Computed values

crystal  space group  system  theory  remark  result
Fr2Na3Br5  C2/m  (010) surface, 9.3 Å film  DFT-HSE06  -  electron affinity 1.86 eV
Mo2IrNiGe2  P-4m2  (001)-oriented surface, thickness t = 6.3 Å  DFT-PBEsol  -  work function 4.26 eV
Ni3Au2CuSn6  P-31m  (11-20)-oriented surface, thickness t = 7.0 Å  DFT-r2SCAN  -  mean distance to the nearest neighbour 2.547 Å; distance between the film's outermost nuclei 5.606 Å; shortest distance between two atoms 2.524 Å
Ni5Si2  Cccm  neutral Si vacancy, 28-atom cell  DFT-r2SCAN  -  density of states within about 0.4 eV of the Fermi level 0.718 states/eV per atom
Na3Ba3SbBi2  P31m  lutetium substituting for barium, substituted fraction x = 1/9  DFT-r2SCAN  doubtful: the moment doesn't fit the electron count, so bands are partly filled on this k-mesh  net spin moment of the cell 0.782 μB; largest spin moment on one atom 0.147 μB
Sr2PdCuAs2  P-6m2  calcium substituting for strontium, substituted fraction x = 1/8  DFT-r2SCAN  -  substitution energy 0.14 eV
Ir2Si  Pnma  (001)-oriented surface, thickness t = 15.3 Å  optB86b-vdW  -  density of states within about 0.2 eV of the Fermi level 0.560 states/eV per atom
BaCuBi  P-6m2  (11-20)-oriented surface, thickness t = 11.6 Å  r2SCAN+SOC  -  ionization potential 3.12 eV